First-principles data

Calculations on the gas-phase reaction Ta(NtBu)(NEtMe)3 → Ta(NtBu)(NHMe)(NEtMe)2 + C2H4 with ωB97M-V//PBE0-D3(BJ) (remark: not checked against measurements) yield a molar enthalpy of reaction, Δ_rH_m, at 298 K of 82.4 kJ/mol, a ΔG_rxn at 298 K and 1 bar of 30 kJ/mol, a ΔG_rxn at 500 K and 1 bar of -7 kJ/mol and a ΔG_rxn at 700 K and 1 bar of -43 kJ/mol.

Calculations on a Ga atom (bonded to 5 O; 2.73 Å from the defect) at an O vacancy (charge +2; the missing O was bonded to 3 In and 1 Ga; nearest metals In at 2.4 Å, In at 2.6 Å, Ga at 2.7 Å, In at 3.0 Å and Zn at 3.6 Å) in amorphous InGaZnO4 of low density (4.75 g/cm³) with r2SCAN meta-GGA (remark: not checked against measurements; a learned potential made the glass; the structure isn't a minimum in HSE06; includes a lasting rearrangement of the glass; without the cell's charged background, about 0.2 eV higher per unit of positive charge; with the core hole its sign may differ) yield an initial-state Ga 1s binding energy relative to the average for gallium in the defect-free film of 0.37 eV and a defect-induced initial-state shift in the Ga 1s binding energy of the same atom of 0.06 eV.

Calculations on the gas-phase abstraction Ir(MeCp)(chd) + CH3 → Ir(cyclo[C(CH2)CHCHCHCH])(chd) + CH4 (chd: 1,3-cyclohexadiene) with ωB97X-D3(BJ) yield an Ir Hirshfeld charge (first product) of 0.16 e, a r_C–H (new bond in product 2) of 1.10 Å, a Mayer bond index for the C-H bond formed in the second product of 1.00 and a Hirshfeld (stockholder) charge on the second product's C atom of -0.17 e.

With HSE06-D3(BJ)//r2SCAN+rVV10, we obtain for the etch step (*Si)SiH3 → *SiH + SiH2(g) (SiH2 leaving; once the site has reacted with 2 H2) on H-terminated Si(100)-(2×1) (one H per dimer atom) (1.18 nm² cell) (remark: r2SCAN+rVV10 missed its lab check on barriers; a lower path may exist; the products lie above the transition state; the saddle covers only part of the step) an E_act of 1.71 eV and a maximum energy increase from any state to any later state along the reaction path, counting desorption of 2.87 eV.

Calculations on an In atom (bonded to 6 O; 3.60 Å from the defect) at an O vacancy (charge +2; the missing O was bonded to 3 In; nearest metals In at 2.0 Å, In at 2.3 Å, In at 2.7 Å, In at 3.2 Å and In at 3.3 Å) in a-InZnO (In:Zn = 5:1) with LAK on r2SCAN geometries (remark: such values missed their lab check, which had only other elements; a learned potential made the glass) yield a C_Q (e²qQ/h) of ¹¹⁵In of 202 MHz.

With r2SCAN+rVV10, we obtain for a free-standing (111) film of 2 cation layers cut from rhombohedral (R3) HfO2 (indexed on a 5.1 × 5.1 × 5.1 Å cell, bare, faces named by its polarization as cut) (remark: not checked against measurements; the film left that phase as it relaxed, and what it became depends on the search) an out-of-plane distance between metal-ion layers 1 and 2, numbered from the positively poled face of 2.825 Å.

With PBE0-D3(BJ)/SMD//B3LYP-D4, we obtain for the aqueous cleavage of the Si-N bond of Si(NH2)2(OH)-NH2 (a cluster model of silicon nitride) by OH⁻ (3 further explicit waters, etchant at 1 mol/L, associative path) (remark: this method missed its lab check) a ΔG of the reactant complex vs. separated reactants (25 °C) of 2.5 kJ/mol, a Gibbs free energy of the first transition state (Si-O bond formation and H transfer) relative to the separated reactants at 25 °C of 66.7 kJ/mol, a Gibbs free energy of the first intermediate (adduct) relative to the separated reactants at 25 °C of 32.8 kJ/mol, a ΔG‡(TS2, H transfer) measured from the separated reactants at 25 °C of 38.4 kJ/mol, a Gibbs free energy of the second intermediate (adduct) relative to the separated reactants at 25 °C of 18.2 kJ/mol and a Gibbs free energy change from the isolated reactants to transition state 3 (silicon–nitrogen bond scission) at 25 °C of 20.7 kJ/mol.

Calculations on the gas-phase reaction ReCp(CO)2(NH3) → ReCp(CO)2 + NH3 with a collision-limit estimate on PBE0-D3(BJ) (remark: not checked against measurements) yield a log₁₀ of the upper-bound high-pressure-limit rate coefficient in s⁻¹ at 200 °C of 0.0, a log₁₀ of the upper-bound high-pressure-limit rate coefficient in s⁻¹ at 300 °C of 3.1 and a log₁₀ of the upper-bound high-pressure-limit rate coefficient in s⁻¹ at 400 °C of 5.2.